Computed values

[optB88-vdW//rev-vdW-DF2] reaction Al(N(CH3)2)* + H* → Al* + HN(CH3)2* on Al-terminated D023-ZrAl3(110) (remark: the same calculation in rev-vdW-DF2 missed its lab check; the saddle is only one stage's, and another may be higher; DFT didn't follow the whole path): activation barrier with respect to the separately adsorbed reactants = 1.71 eV
[RPBE//rev-vdW-DF2] the reaction MoCl4* + Si* → MoCl3* + SiCl* on Mo(321) precovered with 5.4 Si per nm², 1.11 nm² cell (remark: it may split as it lands): activation barrier with respect to the separately adsorbed reactants = 0.20 eV
[optB88-vdW//rev-vdW-DF2] conversion of adsorbed HfNBr₂ and adsorbed hydrogen into adsorbed HfNBr and adsorbed HBr on Hf/N-terminated HfN(100) (remark: the same calculation in rev-vdW-DF2 missed its lab check; freeing the products takes more than this barrier; a much lower path may exist; the path's real top is probably higher; only an estimate, as no saddle converged; a reactant or product has no intact minimum): activation barrier with respect to the separately adsorbed reactants = 3.23 eV
[RPBE//rev-vdW-DF2] surface reaction CHC(O)CC(O)O(ads) + O(ads) → CC(O)CC(O)O(ads) + OH(ads) on Ir(100) (remark: a lower minimum lies just before the saddle): activation barrier with respect to the separately adsorbed reactants = 0.78 eV
[r2SCAN+rVV10//rev-vdW-DF2] Langmuir–Hinshelwood step CH₃CH₂OH* + F* → CH₃CH₂O* + HF* on the (0001) surface of Ru precovered with 11.8 F per nm², 1.02 nm² cell (remark: the same calculation in rev-vdW-DF2 missed its lab check on clean surfaces' barriers): activation barrier with respect to the separately adsorbed reactants = 1.11 eV
[r2SCAN+rVV10//rev-vdW-DF2] the reaction RuCl4* + H* → RuCl3* + HCl* on Al/Ru-terminated RuAl(110) (remark: the same calculation in rev-vdW-DF2 missed its lab check; the energy of spin polarization is rev-vdW-DF2's; only an estimate, as no saddle converged; the slab's lower magnetic state isn't used): activation barrier with respect to the separately adsorbed reactants = 2.60 eV
[optB88-vdW//rev-vdW-DF2] reaction Rh(Cp)* + O* → Rh* + cyclo[CH(O)CHCHCHCH]* on Rh(100) (remark: the same calculation in rev-vdW-DF2 missed its lab check): activation barrier with respect to the separately adsorbed reactants = 1.88 eV
[rev-vdW-DF2] reaction TiCpCl3* + H* → TiCl3* + CpH* on Al-terminated Al3Ti(110) precovered with 17.1 H per nm², 1.4 nm² cell (remark: this method missed its lab check on clean surfaces' barriers; the layer rearranges into a higher form than its reference, and a lower one may exist; the barrier may be too high, as the path starts above the reactants' lowest state; the search may have missed a lower arrangement of the layer; a lower path, on which other bonds change too, may exist; the path may rise further; only an estimate, as no saddle converged): activation barrier with respect to the separately adsorbed reactants = 3.44 eV
[optB88-vdW//rev-vdW-DF2] surface reaction NH₃(ads) + O(ads) → NH₂(ads) + OH(ads) on Pt(111) (remark: the same calculation in rev-vdW-DF2 missed its lab check; the saddle is mainly another motion than the bond's breaking): activation barrier with respect to the separately adsorbed reactants = 1.83 eV
[RPBE//rev-vdW-DF2] step SiH₄* + F* -> SiH₃* + HF* on Si-terminated tetragonal MoSi₂(112) at 9.7 F per nm² precoverage, 1.24 nm² cell (remark: the surface itself rearranges; the layer rearranges into a higher form than its reference, and a lower one may exist; may include a further rebuilding of the surface): activation barrier with respect to the separately adsorbed reactants = 2.43 eV, reverse barrier referenced to the products adsorbed separately = 1.74 eV, change in apparent activation energy relative to the clean surface, both measured from the gas phase = 1.48 eV
[RPBE//rev-vdW-DF2] the reaction H2O* + I* → HI* + OH* on Sc/Si-terminated ScSi(010) (axes c < a < b): activation barrier with respect to the separately adsorbed reactants = 1.27 eV
[rev-vdW-DF2] reaction Ni(iPr-amd)2* + H* → Ni(iPr-amd)* + HiPr-amd* on Ni/Si-terminated NiSi(111) precovered with 2.6 H per nm², 1.54 nm² cell, HiPr-amd: N,N'-diisopropylacetamidine, iPr-amd: N,N'-diisopropylacetamidinate (remark: this method missed its lab check on clean surfaces' barriers; the layer rearranges into a higher form than its reference, and a lower one may exist; a lower path may have been missed): activation barrier with respect to the separately adsorbed reactants = 0.65 eV